First-principles data

## zinc-blende BP (F-43m), -1.5% uniaxial strain along [111]
GFN1-xTB (tight binding) results
E(ε) − E(0): 3.077 meV per atom
uniaxial tensile stress (negative in compression): -5.539 GPa